Computed values

When an As–Be defect pair (As_{N}–Beᵢ) in GaN (gallium nitride) (q = +2, point group Cs) is calculated with RPBE at r2SCAN's lattice, the ⟨d(Be–N)⟩ over 3 N neighbors of the defect Be is 1.725 Å. When a Si atom (bonded to 4 O at 1.55 to 1.66 Å; 1.6 Å from the defect's centre; 2.4 Å into the amorphous SiO2 from the interface) at an O dangling bond (backed by one Si) (charge -1; 1.5 Å into the amorphous SiO2 from the interface) in a stack of amorphous SiO₂ film on a monolayer of MoS₂ is calculated with HSE06 ΔSCF on HSE06+D3(BJ) geometries (remark: atoms' shifts narrowly missed their lab check; one small model of the interface; the frozen core made Si's shifts 12% too large in test molecules), the ΔE_B(Si 2p) relative to the same atom in the defect-free system is -2.24 eV. When cleavage through a sheet of Ag on Cu sites in the (100) plane of Cu (space group Fm-3m) (3.92 Ag per nm² or 1 per 4 primitive cells of the plane, neutral cell, cut between atomic planes 1.79 Å apart) is calculated with r2SCAN+rVV10 on r2SCAN geometries (remark: the same calculation in r2SCAN missed its lab check), the segregation energy per Ag atom from the bulk to the relaxed fracture surface (negative for an embrittler) is -0.68 eV and the relative change in relaxed W_sep vs. the pure crystal is -10.4 %. We ran PBEsol on rescaled r2SCAN geometries on decohesion at a (111) layer of hafnium atoms substituting for rhodium in Rh (rhodium) (space group No. 225) (4.0 Hf atoms/nm² (1 per 4 primitive surface cells), charge-neutral supercell, cleaved between atomic layers 2.19 Å apart) (remark: not checked against measurements; may be of another magnetic state) and found that its change in unrelaxed cleavage energy per Hf atom with respect to the pristine crystal is 0.05 eV, its ideal cleavage strength (rigid separation, estimated at the opening where the r2SCAN stress peaks) is 36.1 GPa and its relative change in peak traction compared with the pure crystal, estimated at the r2SCAN peak opening is -4.7 %. We ran rev-vdW-DF2 on an ordered monolayer of the silanetriol C4H12O3Si (O-H* + R-Si(OH)3 → O-Si(OH)2R* + H2O, R = butyl) on Si(111), with one OH on each top Si atom (3.13 molecules/nm², 2 per cell) (remark: this kind of calculation missed its lab check; such changes were mostly too negative; the silanes aren't cross-linked) and found that its ΔWF upon coating (vacuum-level offset, band bending not included) is 0.73 eV. When a single Cr adatom at a close-packed step of Al(100) is calculated with transition-state theory on RPBE with r2SCAN+rVV10's prefactor (remark: the same calculation in r2SCAN+rVV10 missed its lab check on barriers; the prefactor is assumed, and may be tenfold off), the exchange-mediated step-descent rate per path, 25 °C is 5.8e+07 s⁻¹, the exchange-mediated step-descent rate per path, 100 °C is 5.5e+08 s⁻¹, the exchange-mediated step-descent rate per path, 250 °C is 7.3e+09 s⁻¹ and the exchange-mediated step-descent rate per path, 400 °C is 3e+10 s⁻¹. When near-interface Zn_Hf in an a-HfO₂/a-In₃GaZn₂O₈ stack (0.9 Å from interface 2 in a-HfO₂, coordinated by 8 O) is calculated with HSE06 (remark: one site in one model; a metastable level; the glass itself may hold the carrier; includes a wider rearrangement of the stack; involves a charge at which the stack's own anions bond to each other; this method missed its lab check; includes rebonding), the optical (vertical) transition level ε_opt(+1→0) with respect to the valence band maximum of amorphous In₃GaZn₂O₈ is 2.34 eV, the ionic relaxation energy in charge state 0 after a vertical transition from charge state +1 is 1.52 eV and the 1D configuration coordinate offset ΔQ, charge states +1/0 is 16.0 amu^½ Å. When a Zn atom (bonded to 5 O; to 6 O without the defect; 2.55 Å from the defect) at an O vacancy with one H 3.7 Å away (charge -1; as H on metal; the missing O was bonded to 4 In; the metals nearest to the vacant site are Ga at 1.7 Å, In at 1.7 Å, In at 1.8 Å, In at 3.2 Å and Zn at 3.6 Å) in a-InGaZnO (In:Ga:Zn = 4:1:1) is calculated with r²SCAN (remark: not checked against measurements; a learned potential made the glass; it may ionize in a larger cell; metals trap two of the electrons, and in HSE06 such forms are almost never as stable as charge +1; without the cell's charged background, about 0.2 eV higher per unit of positive charge; with the core hole its sign may differ), the ΔE_B(Zn 1s, initial state) with respect to the pristine-film Zn average is -0.34 eV and the Zn 1s binding energy shift without final-state effects, relative to the same atom in the absence of the defect is -0.06 eV. When an Al–vacancy defect pair (Al_{La}–V_{O}) in hexagonal lanthanum oxide (space group No. 164) (charge state 0, 4-coordinated O site, C1 but close to Cs symmetry) is calculated with PBEsol at r2SCAN's lattice, the ⟨d(Al–O)⟩ over 3 O neighbors of the defect Al is 1.871 Å. When polar orthorhombic (Pca21) ZrO2 with Ba on 3.12% of the cation sites and Mo on 3.12% of the cation sites (stress-free, one quasi-random Zr30BaMoO64 cell, single domain, axis 1 the long one and 3 along the polarization as counted from fluorite) is calculated with PBEsol (remark: not checked against measurements), the piezoelectric modulus e33 is -2.00 C m⁻², the piezoelectric modulus e31 is -2.70 C m⁻², the piezoelectric modulus e32 is -1.98 C m⁻², the piezoelectric modulus e15 is -0.32 C m⁻² and the piezoelectric modulus e24 is 0.91 C m⁻². When Bi on Si's site in beta-Si3N4 (space group P63/m) (charge -2, spin 1/2, about Cs symmetry, nucleus: N with 3 Si at 1.73 to 1.77 Å, 3.06 Å from the atom with the most spin, mean of 2 alike) is calculated with PBEsol on HSE06 geometries, the ¹⁴N isotropic hyperfine coupling constant is 5.88 MHz, the ¹⁴N anisotropic hyperfine constant b (A∥ = a + 2b) is 1.17 MHz, the ¹⁴N NQCC is -2.09 MHz and the atomic spin population (Voronoi partitioning) is 0.037 electrons. When a Si DB (back bonds: 2 Si, 1 O) + F near the HfSiO₄/Si(001) interface (0.6 Å into the silicon from its lower (001) interface with HfSiO₄ (interface 2)) is calculated with HSE06 (remark: one site in one model; the site was built around H, so may be tight; a lower structure may be missing; not checked against measurements), the passivation energy relative to F₂ molecules (negative if exothermic) with the Fermi level at Si midgap is -5.18 eV and the reaction energy ΔE of defect + HF → passivated defect + 1/2 H₂ (Fermi level at Si midgap, negative when exothermic) is -2.27 eV. We ran RPBE on r2SCAN+rVV10 geometries on a shorted capacitor of polar (Pca21) Hf0.5Zr0.5O2 (111) between Rh(111) electrodes (6 cation planes thick, ordered alloy, fcc Rh strained to fit the film, abrupt single-domain model, polarization counted from cubic fluorite, with 1 O added for each outermost cation at its top interface, polarized toward the top interface) (remark: not checked against measurements; includes any change in the interface's reconstruction) and found that its uncorrected change in energy on oxygen uptake by the stoichiometric interface, with O₂ at 0 K as reference is -1.40 eV per O added. We ran RPBE on regular Al-O bonding site near the all-amorphous interface of Al₂O₃ on Si₃N₄ (1.1 Å into the amorphous Al2O3 from interface 1, total charge 0, reaction: Al-O + H2 → Al-H + H-O) (remark: one path at one site in one model; not checked against measurements) and found that its barrier for the forward reaction is 1.52 eV, its E_TS − E_FS is 0.37 eV and its energy of reaction (final minus initial state) is 1.15 eV. When the reaction acac* + N2H4* → Hacac* + NH2NH* on Pt(111) (Hacac: acetylacetone (enol), acac: acetylacetonate) is calculated with RPBE//rev-vdW-DF2 (remark: not checked against measurements), the ΔE_rxn (species adsorbed separately) is 0.07 eV. We ran r2SCAN ΔSCF on r2SCAN+rVV10 geometries on an O atom (bonded to H and C) of intact adsorbed hexafluoroacetylacetone (enol) on bare GaAs (110) substrate (adsorbed at a surface density of 0.74 × 10¹⁴ per cm²) (remark: not checked against measurements) and found that its ΔE_B(O 1s) relative to O bonded to H and C in the free Hhfac molecule is -3.08 eV, its initial-state part of the O 1s shift (relative to O bonded to H and C in gaseous Hhfac) is -1.09 eV and its final-state (screening) part of the O 1s shift (relative to O bonded to H and C in gaseous Hhfac) is -1.99 eV. We ran HSE06 on r2SCAN geometries on a Ga atom (bonded to 4 O; 3.32 Å from the defect) at interstitial H (charge +1; as a hydroxyl; nearest metals Ga at 2.3 Å, In at 2.7 Å, Ga at 3.1 Å, In at 3.3 Å and Ga at 3.3 Å) in In-Ga-O in the amorphous phase (In:Ga at. ratio 1:2) (remark: such values missed their lab check; a learned potential made the glass) and found that its ⁷¹Ga QCC (C_Q) is 20.3 MHz. We ran r²SCAN on the (1 0 0) facet of BaSnO₃ (barium stannate) (space group No. 221) (cubic perovskite structure, 16.5 Å slab, relaxed in the 1×1 cell, cut between atomic planes 2.07 Å apart, with Ba and O outermost on one side and Sn and O on the other, on the side cut with Sn and O outermost, for the O atom 2.04 Å below the outermost atom) (remark: may depend on the slab's thickness) and found that its outward displacement from the ideal bulk position is 0.00 Å, its in-plane displacement from the bulk position is 0.00 Å, its partial charge from Bader analysis is -1.37 e and its shortest O-Sn interatomic distance is 2.023 Å. When C_i at the C-terminated core of the 90° Shockley partial of a basal-plane dislocation in SiC (silicon carbide) (space group No. 186) (4H polytype, Burgers vector 1/3⟨1-100⟩, line along ⟨11-20⟩, glide plane (0001), core structure: glide set, with the single-period reconstruction, one defect per 12.3 Å of line) is calculated with r²SCAN (remark: this method missed its lab check in Si; may include the metastable core's own relaxation), the defect–dislocation binding energy at E_F = E_V + 0.51 eV, positive for attraction is 4.81 eV and the defect–dislocation binding energy at E_F = E_V + 2.07 eV, positive for attraction is 5.81 eV. We ran TASK on r2SCAN+rVV10 geometries on HfS₂ (P-3m1) with 11.1% Re substitution for Hf (1.7×10²¹ cm⁻³) (layered bulk, neutral dopants in a periodic supercell, undoped r2SCAN+rVV10 lattice parameters, without SOC) (remark: not checked against measurements; one dopant per cell can't show mixed charge states) and found that its number of free charge carriers in the host bands per impurity atom is 0.00. We ran DD-PBE0 on interstitial H in amorphous In-Sn oxide (In:Sn = 5:1) (155-atom sample no. 4) (remark: a learned potential made the glass; not checked against measurements) and found that its +1/-1 charge-state transition level measured downward from the CBM (each charge at its preferred site, non-hydride configurations excluded at -1) is -1.06 eV and its depth of the thermodynamic transition level ε(+1/-1) below the CBM, using the most stable site for each charge is -0.63 eV. When a C–La defect pair (C_{O}–La_{Hf}) in ferroelectric orthorhombic hafnium oxide (charge -1, at a 4-fold site of O, C1 symmetry, local vibrational mode: the only one, an asymmetric Hf-C-Hf stretch) is calculated with RPBE at r2SCAN's lattice (remark: its lab check passed, but had no case like this), the harmonic vibrational frequency is 870 cm^-1. When monoclinic (P21/c) HfO2 with Sc on 12.5% of the cation sites and compensating vacancies on 3.12% of the O sites (clamped to the polar phase's (001) plane at 0% biaxial strain, in its own lowest orientation, one quasi-random Hf28Sc4O62 cell) is calculated with r²SCAN (remark: not checked against measurements), the relative energy with respect to the ferroelectric Pca2_1 film is -48.6 meV per formula unit. We ran RPBE on r2SCAN+rVV10 geometries on single calcium adatom on suspended monolayer GaS without defects (remark: the same calculation in r2SCAN+rVV10 missed its lab check) and found that its E_bind at the most favourable binding site, free-atom reference, positive when bound is 1.11 eV and its ΔE_TS for atom permeation, referenced to the gas-phase atom is 1.69 eV. We ran DD-r2SCAN on an Al–F defect pair (Al_{Ga}–Fᵢ) in InGaZnO₄ (IGZO) (space group No. 10) (ordered cations, spin moment of 1 μB in the 0 charge state and 0 μB in the -1 charge state) (remark: such values missed their lab check) and found that its 0 K emission peak width (FWHM) for capture of a CBM electron by the 0 charge state is 0.50 eV. We ran r²SCAN on undoped tetragonal HfO₂ (P42/nmc) with charge-uncompensated vacancies on 1.56% of O sites (coherent with the polar phase's (001) plane at 0% biaxial strain, in its own energetically preferred orientation, Hf₃₂O₆₃ simulation cell) (remark: the same calculation in r2SCAN+rVV10 missed its lab check) and found that its relative energy with respect to the ferroelectric Pca2_1 film is 82.4 meV per formula unit. When interstitial Be in cubic BAs (space group F-43m) (in the lowest form on its migration path) is calculated with r²SCAN (remark: not checked against measurements), the charge-state +2 relaxation volume, Fermi level pinned to the valence band edge is 7.2 Å³ and the V_rel (q = +2, E_F = CBM) is 5.0 Å³. We ran r²SCAN on the 13 non-hydroxyl O atoms (those within 4 Å of the defect) at interstitial H (charge +1; as a hydroxyl; nearest metals Ga at 2.2 Å, Zn at 2.4 Å, Ga at 2.7 Å, In at 2.8 Å and In at 2.9 Å) in a-InGaZnO (In:Ga:Zn = 1:4:1) (remark: not checked against measurements; a learned potential made the glass; without the cell's charged background, about 0.2 eV higher per unit of positive charge) and found that its mean initial-state O 1s core-level shift (CLS) in binding energy vs. the same atoms without the defect is 0.19 eV. We ran RPBE//r2SCAN+rVV10 on the reaction H* + H* → H2(g) (recombinative desorption) at two neighbouring top atoms (Ge-H and Sn-H) on hydrogen-passivated germanium (111) surface (1.25 nm² supercell) (remark: r2SCAN+rVV10 missed its lab check on barriers) and found that its activation energy is 1.23 eV and its E_b,rev referenced to the adsorbed products is 0.55 eV. We ran LAK on r2SCAN geometries on an O atom (bonded to 1 Ga and 2 Zn; 1.68 Å from the defect) at an O vacancy (charge +2; the missing O was bonded to 2 Ga and 1 Zn; nearest metals Zn at 1.5 Å, Ga at 2.1 Å, Ga at 2.9 Å, Zn at 3.1 Å and Ga at 3.3 Å) in Ga-Zn-O in the amorphous phase (Ga:Zn at. ratio 1:1) (remark: such values missed their lab check; a learned potential made the glass; includes a lasting rearrangement of the glass) and found that its ¹⁷O C_Q is 4.41 MHz. When one Ne atom in LaAlO₃ in the amorphous state is calculated with rev-vdW-DF2 on r2SCAN+rVV10 geometries (remark: not checked against measurements; a learned potential made the glass; in some cells a structure isn't fully relaxed, or a lower site may be missing), the ΔE_sol (free gas → lowest-energy site, negative if exothermic, median over 5 cells) is 0.45 eV. When the reaction N2O* → NO* + N* on Ru(0001) precovered with 1.3 dmbd per nm² (1.59 nm² cell, dmbd: 2,3-dimethylbutadiene) is calculated with rev-vdW-DF2, the transition-state N–N bond length for the bond being broken is 1.65 Å, the magnitude of the TS imaginary frequency with the slab atoms held fixed is 331 cm^-1, the net charge on the adsorbate at the saddle point (Bader partitioning) is -1.28 e and the ZPE correction to E_a,fwd is -0.02 eV.